DFT results

Crystal; Space group; System; Functional; Remark; Result
amorphous Ga-Zn oxide (Ga:Zn = 1:2); -; "O atom (neighbours Ga at 1.86 Å (which has 5 O), Zn at 1.91 Å (4 O), Zn at 1.94 Å (4 O); 2.46 Å from the defect) at interstitial H (charge 0; as H on metal; nearest metals Zn at 1.8 Å, Zn at 1.8 Å, Zn at 2.0 Å, Zn at 2.6 Å and Ga at 2.8 Å)"; HSE06 on r2SCAN geometries; "a learned potential made the glass; the structure isn't a minimum in HSE06; this form is never the stable one in HSE06"; "isotropic hyperfine interaction constant of the ¹⁷O nucleus -7.6 MHz; ¹⁷O hyperfine coupling Axx (smallest-magnitude principal value) 6.9 MHz; principal ¹⁷O hyperfine coupling constant of intermediate magnitude 7.0 MHz; ¹⁷O hyperfine coupling Azz (largest-magnitude principal value) -36.7 MHz"
beta-SiC; -; hydrogen interstitial (Hᵢ), 3C polytype, charge 0, spin 1/2, about Cs symmetry, nucleus: Si with 4 C at 1.87 to 1.90 Å, 2.71 Å from the atom with the most spin, mean of 3 alike; HSE06; "this charge is never the stable one; the cell is far too small for this state; the isotropic part lacks core polarization"; "²⁹Si isotropic hf coupling (Axx + Ayy + Azz)/3 -6.29 MHz; anisotropic ²⁹Si hyperfine constant b (A∥ = a + 2b) -0.56 MHz"
a-InZnO (In:Zn = 1:2); -; "Zn atom (bonded to 4 O; 3.97 Å from the defect) at an O vacancy holding two H (charge +2; as one H on metal and a hydroxyl; the missing O was bonded to 2 In and 2 Zn; nearest metals Zn at 1.9 Å, In at 2.0 Å, In at 2.3 Å, Zn at 3.0 Å and Zn at 3.5 Å)"; r2SCAN; "not checked against measurements; a learned potential made the glass; without the cell's charged background, about 0.2 eV higher per unit of positive charge; with the core hole its sign may differ"; "initial-state ΔBE(Zn 1s) vs. the Zn mean in the defect-free film -0.05 eV; initial-state Zn 1s core-level binding energy shift relative to the same atom in the defect-free structure 0.01 eV"
amorphous SiO2 with 4.1 OH per nm²; -; "reaction O-[C3H9Si]* + InCp → O-In* + [C3H9Si]C5H5 (InCp = (cyclopentadienyl)indium) at a full inhibitor layer of (dimethylamino)trimethylsilane (bound by SiMe3(NMe2) + H* → SiC3H9* + C2H7N; 2.8 per nm²), 1.45 nm² cell"; rev-vdW-DF2//r2SCAN+rVV10; "not checked against measurements; one patch of a glass that a learned potential made; the slab has a lower form"; "apparent activation energy relative to the separated reactants 2.09 eV; activation barrier relative to the adsorbed state 2.46 eV; adsorbed-product state energy with respect to the isolated reactants 0.75 eV; E(separated products) − E(separated reactants) 1.19 eV"
NiAl; Pm3̄m; unsupported (110) film with a thickness of 0.61 nm, made, 3 atomic layers thick, top surface covered by an ordered hydrogen overlayer at 8.6 atoms nm⁻², T = 300 K, current ∥ [11̄0]; r2SCAN; not checked against measurements; "ballistic conductance per unit width for a Fermi level shift of -0.2 eV 5.21 G₀/nm; ballistic conductance per unit width for a Fermi level shift of -0.1 eV 5.55 G₀/nm; ballistic conductance per unit width for a Fermi level shift of +0.1 eV 6.27 G₀/nm; ballistic conductance per unit width for a Fermi level shift of +0.2 eV 6.19 G₀/nm"
amorphous silicon nitride with 20 at.% incorporated H (SiN:H, simulated as Si₄₄N₆₂H₂₆); -; reaction Si-N + HF → Si-F + H-N of one molecule with one Si-N bond, representative scissile bond of 1.8 Å, attacked Si center 4-fold coordinated by N, departing N 3-fold by Si, angled 113° and 140° from that bond; r2SCAN+rVV10; "the glass is a bond-switching model; the attacked bond doesn't fully break; a higher saddle may lie on the way"; computed zone-center band gap of the transition-state supercell 4.31 eV
InGaZnO₄ (amorphous, low density, 5.24 g/cm³); -; "Zn atom (bonded to 3 O; to 4 O without the defect; 1.71 Å from the defect) at an O vacancy (charge 0; the missing O was bonded to 1 In and 2 Zn; nearest metals In at 1.7 Å, Zn at 1.7 Å, Zn at 2.9 Å, Ga at 3.1 Å and Ga at 3.3 Å)"; r2SCAN; "such values missed their lab check; a learned potential made the glass"; "nuclear quadrupole coupling constant C_Q of ⁶⁷Zn 19.1 MHz; asymmetry parameter η of the electric field gradient tensor 0.32"
hydroxylated (1̄11) facet of monoclinic HfO₂ carrying 2.3 terminal OH per nm², 2.3 bridging OH per nm² and 2.3 H₂O per nm²; -; etch step HBr(g) → Br (on 1 Hf) + H (on 1 O) (HBr splitting its H-Br bond, starting over Hf and O), A = 1.31 nm² per surface cell; r2SCAN+rVV10; not checked against measurements; "product energy with respect to the separated reactants -1.64 eV; E(lowest product found) − E(separated reactants) for the same dissociation (product bonding may differ from the equation) -1.70 eV"